{"compound": "threefold-coordinated Ge defect (bonded to three Ge) to which H is added, near the interface of SiO2 on (001)-oriented Ge", "system": "0.7 Å into the Ge from interface 1", "method": "HSE06", "remark": "one site in one model; a lower structure may be missing; not checked against measurements", "hydrogen binding energy at εF = ε_VBM(Ge), taking interstitial H at a depth of 7.0 Å in Ge as the reference (positive when binding is favourable) [eV]": 2.02, "Eb (relative to H_i at 7.0 Å depth in Ge, EF = EV + Eg/2 of Ge, positive if bound) [eV]": 2.02, "E_bind w.r.t. interstitial H lying 7.0 Å into the Ge (εF = E_CBM of Ge, positive if exothermic) [eV]": 1.40}